Simulation summary

Formula; System; Theory; Remark; Result
polar orthorhombic (Pca21) HfO2 with In on 6.25% of the cation sites and compensating vacancies on 1.56% of the O sites; uniform switching with polar-spacer interchange, (111) film, ε_biax = 0%, one quasirandom Hf30In2O63 cell; DFT-r2SCAN; not checked against measurements; "energy of the switched state relative to the initial state, with the dopant sites unchanged 7.9 meV per formula unit; half of the polarisation reversal 2P_s along the c-axis 48.5 μC/cm2"
Pca2₁ ZrO2 with Ca on 6.25% and Mo on 6.25% of the cation sites; zero stress, single Zr28Ca2Mo2O64 SQS, homogeneous polarization switching via the tetragonal phase; DFT (LDA); not checked against measurements; "energy of the switched state relative to the initial state, with the dopant sites unchanged -7.4 meV per formula unit; half of the polarisation reversal 2P_s along the c-axis 55.8 μC/cm2"
O-deficient orthorhombic Pca2_1 Hf0.5Zr0.5O2 with uncompensated vacancies on 3.12% of the O sites; uniform switching with polar-spacer interchange, (111) film, ε_biax = +2%, one quasirandom Hf16Zr16O62 cell; r2SCAN+rVV10; not checked against measurements; "energy of the switched state relative to the initial state, with the dopant sites unchanged 13.2 meV per formula unit; half of the polarisation reversal 2P_s along the c-axis 49.5 μC/cm2; out-of-plane component of the spontaneous polarization (Ps) 28.3 μC/cm2"
Pca2₁ Hf0.75Zr0.25O2 with 6.25% Ge on the cation sites; fully relaxed at zero stress, one Hf23Zr7Ge2O64 special quasirandom structure, uniform switching path that exchanges the polar and spacer layers; DFT-r2SCAN; not checked against measurements; "energy of the switched state relative to the initial state, with the dopant sites unchanged -1.6 meV per formula unit; half of the polarisation reversal 2P_s along the c-axis 41.7 μC/cm2"
polar orthorhombic (Pca21) Hf0.5Zr0.5O2 with uncompensated vacancies on 1.56% of the O sites; (001) film at +2% biaxial strain, one quasi-random Hf16Zr16O63 cell, uniform polarization reversal with the polar and spacer layers swapping roles; r2SCAN+rVV10; not checked against measurements; "energy of the switched state relative to the initial state, with the dopant sites unchanged 9.9 meV per formula unit; half of the polarisation reversal 2P_s along the c-axis 46.7 μC/cm2"
polar orthorhombic (Pca21) HfO2 with Ho on 6.25% of the cation sites and compensating vacancies on 1.56% of the O sites; fully relaxed at zero stress, one Hf30Ho2O63 special quasirandom structure, uniform switching path that exchanges the polar and spacer layers; DFT-PBEsol; not checked against measurements; "energy of the switched state relative to the initial state, with the dopant sites unchanged 16.3 meV per formula unit; half of the polarisation reversal 2P_s along the c-axis 49.3 μC/cm2"
cation–anion codoped Pca2₁ HfO2 (Sc on 3.12% of cation sites, H on 1.56% of anion sites); fully relaxed at zero stress, one Hf31ScO63H special quasirandom structure, uniform switching path that exchanges the polar and spacer layers; DFT-r2SCAN; not checked against measurements; "energy of the switched state relative to the initial state, with the dopant sites unchanged 9.1 meV per formula unit; half of the polarisation reversal 2P_s along the c-axis 51.3 μC/cm2"
Pca2₁ Hf0.5Zr0.5O2 with Ba on 6.25% and Ta on 12.5% of the cation sites; fully relaxed at zero stress, one Hf13Zr13Ta4Ba2O64 special quasirandom structure, uniform switching path that exchanges the polar and spacer layers; DFT (LDA); not checked against measurements; "energy of the switched state relative to the initial state, with the dopant sites unchanged 0.1 meV per formula unit; half of the polarisation reversal 2P_s along the c-axis 52.1 μC/cm2"
Pca2₁ ZrO2 with La on 6.25% and Ta on 6.25% of the cation sites; (001)-oriented film at +2% epitaxial strain, biaxial, one Zr28La2Ta2O64 special quasirandom structure, uniform switching through the t-phase; DFT-r2SCAN; "not checked against measurements; the tetragonal structure is distorted"; "energy of the switched state relative to the initial state, with the dopant sites unchanged -7.7 meV per formula unit; half of the polarisation reversal 2P_s along the c-axis 37.0 μC/cm2"
polar orthorhombic (Pca21) ZrO2 with Mg on 3.12% of the cation sites and Ta on 6.25% of the cation sites; stress-free, one quasi-random Zr29Ta2MgO64 cell, uniform polarization reversal with the polar and spacer layers swapping roles; DFT-r2SCAN; not checked against measurements; "energy of the switched state relative to the initial state, with the dopant sites unchanged -1.5 meV per formula unit; half of the polarisation reversal 2P_s along the c-axis 51.1 μC/cm2"
polar orthorhombic (Pca21) HfO2 with Sn on 6.25% of the cation sites; (111) film at -2% biaxial strain, one quasi-random Hf30Sn2O64 cell, uniform polarization reversal with the polar and spacer layers swapping roles; DFT (LDA); not checked against measurements; "energy of the switched state relative to the initial state, with the dopant sites unchanged 0.0 meV per formula unit; half of the polarisation reversal 2P_s along the c-axis 59.9 μC/cm2"
polar orthorhombic (Pca21) ZrO2 with N on 3.12% of the anion sites and compensating vacancies on 1.56% of the O sites; Zr32O61N2 supercell of a (111) film at +2% biaxial strain, uniform switching path through the tetragonal structure; DFT-r2SCAN; "not checked against measurements; the tetragonal structure is distorted"; "energy of the switched state relative to the initial state, with the dopant sites unchanged 5.7 meV per formula unit; half of the polarisation reversal 2P_s along the c-axis 41.1 μC/cm2"